First-principles data

| Formula | Symmetry | System | Functional | Remark | Result |
|---|---|---|---|---|---|
| Rh8Al | I4/mmm | (110) surface, 11.3 Å film | r2SCAN | - | electronic density of states near the Fermi level (within about 0.2 eV) 1.357 states/eV per atom |
| ordered Hf0.5Ti0.5Nb0.5Ta0.5C2 | No. 2 | - | TM | - | electronic density of states near the Fermi level (within about 0.4 eV) 0.290 states/eV per atom |
| As2Ca2Ra(11-20) surface | No. 164 | 9.7 Å film | MS0 | - | theoretical direct band gap 1.393 eV |
| AgBaZn2(11-20) surface | No. 166 | 6.7 Å film | HSE06 | - | theoretical electronic band gap 0.0 eV |
| Co2IrNb | No. 123 | - | optPBE-vdW | - | electronic density of states near the Fermi level (within about 0.4 eV) 0.870 states/eV per atom |
| Co3GeTi2(10-10) surface | No. 194 | 12.5 Å film | HISS | doubtful: the run may have ended in a false, metastable or unconverged electronic or spin state | electronic density of states near the Fermi level (within about 0.2 eV) 0.466 states/eV per atom |
| TaCo5Al4 | P4/mmm | (101) surface, 8.2 Å film | mBEEF | - | vacuum work function 4.3 eV |
| Cu3BiS4 | Pmn21 | - | PBEsol | - | V/N 20 A^3/atom |